DFT results

When a (001) slab of orthorhombic SrHo₂S₄ (space group Pnma, orthorhombic) (top layer S, then S and Sr, from the bulk band edges) is calculated with HSE06 hybrid DFT (remark: 4f levels left out), the conduction band minimum below the vacuum level is 3.69 eV.

When the (010) surface of Sr3CaO4 (space group Cmmm) (ending in Sr2O2 over SrCaO2, from the bulk band edges) is calculated with HSE06 hybrid DFT, the conduction band minimum below the vacuum level is -0.55 eV.

When the (001) surface of Cu2Al2TeSe3 (space group C2) (ending in Se over Al, from the bulk band edges) is calculated with HSE06 hybrid DFT, the conduction band minimum below the vacuum level is 3.91 eV.

We ran HSE06 hybrid DFT on a (100) slab of cubic AuInCr₄S₈ (space group F-43m, cubic) (top layer half a plane of Au, then 2 S, from the bulk band edges) and found that its conduction band minimum below the vacuum level is 5.08 eV.